Te$_\text{O}$ in bixbyite diindium trioxide (Ia$\bar{3}$, no. 206) (total magnetic moment 1 μB for q = +3 and 0 μB for q = +2, metastable configuration at q = +2) was studied in DD-r²SCAN (remark: it has rearranged away from the named sites; one charge is never the lowest (negative U); the host also self-traps holes; such values missed their lab check), where its emission linewidth at 0 K for hole capture by the +2 charge state equals 0.40 eV.
Within harmonic transition-state theory on RPBE//rev-vdW-DF2, the reaction Ru(Me-amd)2(CO)2* → Ru(Me-amd)(CO)2* + Me-amd* on Ru(10-15) precovered with 17.7 Si per nm² (1.69 nm² cell, Me-amd: N,N'-dimethylacetamidinate) (remark: the surface itself rearranges; the layer rearranges into a lower form than its reference; the layer is metastable; DFT didn't follow the whole path) is found to have a base-10 logarithm of the per-site reverse rate constant in s⁻¹ at 300 °C and unit coverages of -17.3.
Within LAK on r²SCAN geometries, a Ga atom (bonded to 4 O; 2.47 Å from the defect) at interstitial H (charge -1; as H on metal; nearest metals Ga at 1.6 Å, Ga at 1.6 Å, Ga at 2.5 Å, Ga at 3.1 Å and Ga at 3.3 Å) in amorphous In-Ga-Zn oxide (In:Ga:Zn = 1:4:1) (remark: such values missed their lab check; a learned potential made the glass; usually not the lowest form at this charge; includes a lasting rearrangement of the glass) is found to have a ⁷¹Ga quadrupolar coupling constant C_Q of -14.8 MHz.
Randomly placed Cl atoms on Ni sites in NiAl (Pm-3m) (2.8 per 100 lattice sites, or 6% of the Ni sites) was studied in r²SCAN on PBEsol geometries, where its rough proportion of the projected density of states (PDOS) at the Fermi energy due to nickel equals 89 %, its rough proportion of the projected density of states (PDOS) at the Fermi energy due to aluminum equals 10 % and its rough proportion of the projected density of states (PDOS) at the Fermi energy due to chlorine equals 1 %.
Within r²SCAN, a Ga atom (bonded to 6 O; 3.94 Å from the defect) at an O vacancy (charge 0; the missing O was bonded to 2 In and 2 Ga; nearest metals In at 1.7 Å, Ga at 1.7 Å, In at 2.1 Å, Ga at 2.9 Å and Ga at 3.6 Å) in amorphous indium gallium oxide with an atomic In:Ga ratio of 2:1 (remark: such values missed their lab check; a learned potential made the glass; includes a lasting rearrangement of the glass) is found to have a ⁷¹Ga quadrupolar coupling constant C_Q of 21.4 MHz and an electric field gradient asymmetry parameter of 0.38.
The reaction O-H* + ZnEt2 → O-ZnEt* + C2H6 (first ligand exchange) on amorphous Al2O3 with 7.2 OH per nm² (1.11 nm² cell) was studied in r²SCAN+rVV10 (remark: one patch of a glass that a learned potential made), where its Bader charge on the reacting H atom in the transition state equals 0.46 e, its Bader charge on the reacting Zn atom in the transition state equals 0.97 e and its Bader charge on the reacting C atom in the transition state equals -0.41 e.
the reaction Co(tmeda)Cl2(g) + 5/3 AlI3(g) → CoAl(s) + 2/3 AlCl3(g) + 1/2 C2H4(g) + 2 HCN(g) + 5/2 I2(g) + 3 CH4(g) (tmeda: tetramethylethylenediamine) was studied in RPBE//rev-vdW-DF2 (remark: this method missed its lab check, putting depositions too far uphill), where its ΔE$_{el}$ for the reaction equals 2.55 eV, its Gibbs free energy of reaction at 200 °C and 1 bar partial pressure of each gas equals -2.14 eV, its Gibbs free energy of reaction at 300 °C and 1 bar partial pressure of each gas equals -3.00 eV and its Gibbs free energy of reaction at 400 °C and 1 bar partial pressure of each gas equals -3.85 eV.
An O atom (bonded to 3 Ga; to 1 In and 2 Ga without the defect; 3.33 Å from the defect) at an O vacancy (charge +2; the missing O was bonded to 1 In and 2 Ga; nearest metals Ga at 2.1 Å, Ga at 2.3 Å, In at 2.4 Å, Ga at 3.1 Å and Ga at 3.2 Å) in amorphous indium gallium oxide with an atomic In:Ga ratio of 1:5 was studied in r²SCAN (remark: not checked against measurements; a learned potential made the glass; includes a lasting rearrangement of the glass; without the cell's charged background, about 0.2 eV higher per unit of positive charge; with the core hole its sign may differ), where its initial-state O 1s core-level binding energy shift relative to the O average in the defect-free film equals -0.26 eV and its O 1s binding energy shift without final-state effects, relative to the same atom in the absence of the defect equals 0.10 eV.
the reaction cyclo[CH2CH2CHCHCH2CHCHCH]* + O* → cyclo[CCHCH2CH2CHCHCH2CH]* + OH* on Pt(111) was studied in RPBE//rev-vdW-DF2, where its E$_{a}$ relative to separately adsorbed reactants equals 1.62 eV.
Within r²SCAN, O vacancy with added Cl near the amorphous HfO$_{2}$/amorphous SiO$_{2}$ interface (2.7 Å into the a-HfO$_{2}$ from interface 1) (remark: one site in one model; one charge is only metastable; the glass itself may hold the carrier; the same calculation in HSE06 missed its lab check) is found to have a +2/+1 CTL referenced to the VBM of amorphous HfO$_{2}$ of -0.11 eV.
Be on Ga's site next to Ge on Ga's site in beta-Ga2O3 (C2/m) (in its lowest form at each charge) was studied in HSE06 (remark: not checked against measurements), where its relaxation volume in charge state 0 equals -8.8 Å^3, its formation energy sensitivity to equibiaxial tensile strain in the (001) plane for the defect with charge 0, ∂E$_{form}$/∂ε equals 127 meV/% and its strain coefficient of the formation energy for uniaxial stress along [100], tension positive, charge state q = 0 equals 9 meV/%.
Al on Hf's site next to Nb on Hf's site in monoclinic HfO2 (P21/c) (charge +1, spin 1/2, about C1 symmetry, nucleus: O with 1 Al at 2.07 Å and 2 Hf at 2.28 to 2.32 Å, with the most spin) was studied in HSE06 (remark: a lower, rearranged state exists), where its ¹⁷O hyperfine coupling (A$_{xx}$ + A$_{yy}$ + A$_{zz}$)/3 equals -50.9 MHz, its electron–nuclear dipolar coupling constant T for ¹⁷O (A∥ = A$_{iso}$ + 2T) equals -128 MHz, its quadrupolar coupling constant χ of oxygen-17 equals -14.3 MHz, its asymmetry parameter η equals 0.24, its local spin population from Voronoi analysis equals 0.874 electrons and its net s-electron spin within the atom's projector augmented-wave sphere equals 0.013 electrons.
The (Mg$_\text{Al}$ + Y$_\text{Al}$) complex in aluminium nitride (AlN) (charge 0, spin 1/2, about Cs symmetry, nucleus: Y with 5 N at 2.14 to 2.81 Å, part of the defect, 2.17 Å from the atom with the most spin) was studied in r²SCAN on HSE06 geometries (remark: the isotropic part lacks core polarization), where its isotropic hyperfine constant a of yttrium-89 equals -13.9 MHz and its axial component b of the ⁸⁹Y hyperfine tensor (where A∥ = a + 2b) equals -12.9 MHz.
Within HSE06, an O vacancy near the interface of amorphous La2O3 on amorphous SiO2 (2.4 Å into the amorphous La2O3 from interface 1, at a site bonded to 3 La, Fermi level at the VBM of amorphous La2O3, against O2 molecules) (remark: one site in one model; a lower electronic state wasn't relaxed; not converged with the cell's size; a broken-symmetry spin state; not checked against measurements) is found to have a defect formation energy in charge state -2 of 14.61 eV.
Within HSE06, the (Al$_\text{Zr}$ + Ga$_\text{Zr}$) complex in baddeleyite (zirconium(IV) oxide) (charge -1, spin 1/2, about C1 symmetry, nucleus: Zr with 7 O at 2.05 to 2.28 Å, 3.44 Å from the atom with the most spin) (remark: this charge is never the stable one; the isotropic part lacks core polarization) is found to have a ⁹¹Zr anisotropic hyperfine coupling constant b (A∥ = a + 2b) of -0.26 MHz.
Within BEEF-vdW on rescaled rev-vdW-DF2 geometries, outward diffusion of B at the Mo/Si-terminated tetragonal MoSi2(110) surface (1.9 B atoms/nm², from its most stable site 2.15 to 4.3 Å deep to that up to 2.15 Å deep) (remark: not checked against measurements; a lower minimum on the inner side makes the barrier from there higher; the saddle leads to a state with a displaced host atom) is found to have an energy barrier for the entire pathway, neglecting zero-point vibrational energy of 1.18 eV.
Within r²SCAN, a Zn atom (bonded to 4 O; 2.49 Å from the defect) at an O vacancy holding two H (charge 0; as two H on metals; the missing O was bonded to 2 Ga and 1 Zn; nearest metals Ga at 1.7 Å, Ga at 1.9 Å, Zn at 2.0 Å, Zn at 3.0 Å and Ga at 3.1 Å) in amorphous gallium zinc oxide with an atomic Ga:Zn ratio of 2:1 (remark: such values missed their lab check; a learned potential made the glass) is found to have a nuclear quadrupole coupling constant C_Q of ⁶⁷Zn of 27.4 MHz and an electric field gradient asymmetry parameter of 0.62.
Within LAK on r²SCAN geometries, an In atom (with a share of the trapped electrons; neighbours O at 2.20, 2.21, 2.23, 2.25 and 2.25 Å; nearest metal In at 2.78 Å; 2.31 Å from the defect) at interstitial H (charge -1; as a hydroxyl; nearest metals Zn at 2.2 Å, In at 2.3 Å, In at 2.6 Å, In at 2.8 Å and In at 3.4 Å) in amorphous In-Zn oxide (In:Zn = 5:1) (remark: such values missed their lab check, which had only other elements; a learned potential made the glass; it may ionize in a larger cell; metals trap two of the electrons, and in HSE06 such forms are almost never as stable as charge +1) is found to have a ¹¹⁵In NMR quadrupolar coupling parameter C_Q of 201 MHz and an electric field gradient asymmetry parameter of 0.17.
one excess Pd atom in hydrogenated a-SiN at 20 at.% H (charge state +1, E$_{F}$ at midgap, averaged over the lowest-energy site of each cell) was studied in PBEsol on r²SCAN geometries (remark: not checked against measurements; the glass is a bond-switching model), where its solution energy with bulk palladium as the reference state equals 2.14 eV and its E$_{sol}$ (ref. free Pd atom) equals -2.30 eV.
Ag$_\text{i}$ in cubic ordered In$_{0.25}$Al$_{0.75}$P (P$\bar{4}$3m, no. 215) (alloy with an ordered atomic arrangement) was studied in DD-RSH-CAM (remark: a lower state may be missing; a charge may not be stable; a further charge may be stable; this method missed its lab check), where its maximum stable charge state equals 1 e and its lowest value of q among the stable charge states equals -1 e.
Within ωB97M-V/SMD//B3LYP-D4, the cleavage of the Zr–O bond by H$_{3}$PO$_{4}$ in water for the Zr(OH)$_{3}$-OZr(OH)$_{3}$ cluster model of ZrO$_{2}$ (with 6 extra explicit water molecules and 1 M etchant, route where the new group first attaches to the metal) (remark: this method missed its lab check; the metal has fewer neighbors than in many solids, so may react far more easily than its film; the metal may hold too few waters; ωB97M-V's barriers on metals are below measured ones; forms with a further bridge, which can be much lower, were left out) is found to have an activation free energy at 25 °C (largest rise from the reactants or any earlier minimum, on or off the pathway) of 61.7 kJ mol⁻¹ and a log10 of the per-bond transition state theory rate in s⁻¹ at 25 °C in 1 M etchant of 2.0.
The band of the antisymmetric N-H stretch of weakly hydrogen-bonded NH2 bonded to Si (3 modes per cell) at the reacting site before the step N-H* + SiPh(OMe)3 → N-SiPh(OMe)2* + MeOH on β-phase Si$_{3}$N$_{4}$ (0001) surface with areal densities of 6.0 NH$_{2}$/nm² and 6.0 NH/nm² (cell area 1.5 nm²) was studied in rev-vdW-DF2, where its mean length of the bonds involved in the stretch equals 1.021 Å.
Within r²SCAN with HSE06 band edges, Li on Sc's site in ScAl7N8 (Cm) (an ordered alloy) (remark: the carriers may be the host's own; a charge may not be stable; a further charge may be stable) is found to have a maximum stable charge state of 3 e.
Within LAK on r²SCAN geometries, an O atom (of a hydroxyl; neighbours Zn at 1.94 Å (which has 4 O), In at 2.14 Å (5 O); H at 0.976 Å; 0.98 Å from the defect) at interstitial H (charge -1; as a hydroxyl; nearest metals Zn at 2.3 Å, In at 2.5 Å, Ga at 2.8 Å, In at 3.0 Å and Zn at 3.2 Å) in amorphous 5:1:6 indium-gallium-zinc oxide (remark: such values missed their lab check; a learned potential made the glass; it may ionize in a larger cell; metals trap two of the electrons, and in HSE06 such forms are almost never as stable as charge +1; includes a lasting rearrangement of the glass) is found to have a ¹⁷O NMR quadrupolar coupling parameter C_Q of 6.67 MHz and an electric field gradient asymmetry parameter of 0.78.